Task: estimate the PBEsol on r2SCAN+rVV10 geometries result for Mg_Ga substitutional defect at the 180° DW on (11-20) in wz-GaN (armchair polarity inversion boundary, -1 charge state, one defect for every 114 Å² of boundary) (remark: not checked against measurements; uncorrected for its images' field, which can attract the wall).
Answer: defect binding energy at the domain wall, where positive values favor binding 0.030 eV and absolute value of the defect energy difference between the two domains 0.000 eV

Task: estimate the HSE06 on r2SCAN+rVV10 geometries result for V_O at the 180° (010) DW in polar o-phase HfO2 (Pca2_1) (with the tetragonal pattern kept and the polar layers in register, at -1% biaxial strain across the polar axis, charge 0, defect at (0.25, 0.25, 0.25) of the non-polar parent's cell, 4-fold O site, one defect per 53 Å² of wall) (remark: not checked against measurements).
Answer: defect binding energy at the domain wall, where positive values favor binding -0.002 eV and absolute value of the defect energy difference between the two domains 0.001 eV

Q: What does HSE06 on r2SCAN+rVV10 geometries give for Mg in place of Ti paired with a vacancy of O at the 180° domain wall on (100) in tetragonal BaTiO3 (with a and b clamped to SrTiO3, charge 0, defect at (0.5, 0.5, 0.5) and (0.5, 0.5, 0) of the non-polar parent's cell, one defect per 65 Å² of wall) (remark: not checked against measurements; the defect partly reverses its neighbours)?
A: The defect binding energy at the domain wall, where positive values favor binding is 0.021 eV and the absolute value of the defect energy difference between the two domains is 0.044 eV.

Task: estimate the PBEsol on r2SCAN+rVV10 geometries result for Mg on the Hf sublattice at the 180° domain boundary on (010) in polar orthorhombic HfO2 (Pca2_1, No. 29) (same tetragonal distortion in both domains, no polar-layer offset, q = -2, defect at nonpolar parent coordinates (0, 0, 0), 53 Å² of DW per defect) (remark: not checked against measurements; uncorrected for its images' field, which can attract the wall).
Answer: defect binding energy at the domain wall, where positive values favor binding 0.051 eV and absolute value of the defect energy difference between the two domains 0.002 eV